Calculated properties

Crystal  Symmetry  Functional  Mean atomic volume [A^3/atom]
LaCN2I  P21/m  r2SCAN+rVV10  18.4
LaTi2Ir3 intermetallic  P4/mmm  SCAN+rVV10  16.7
La6Sb2AsTe3  C2/m  DFT-PBEsol  32.2
Ag2Au2SnPbO4  C2  DFT-r2SCAN  17.4